Calculations on the reaction Al(C2H5)3Cl* + Ti(N(CH3)2)2Cl* → Ti(N(CH3)2)2(C2H5)Cl* + Al(C2H5)2Cl* on Al-terminated γ-TiAl(110) with r²SCAN+rVV10//rev-vdW-DF2 (remark: this method puts whole depositions too far uphill; the slab's lower magnetic state isn't used) yield a reaction energy for separately adsorbed reactants and products of -0.59 eV.